Compound	Space group	Theory	Remark	Maximum zone-center phonon frequency (no LO-TO splitting) [1/cm]
In2Ga2Sb3As	No. 156	PET-MAD-S 1.6 (machine-learned potential)	without LO-TO splitting	222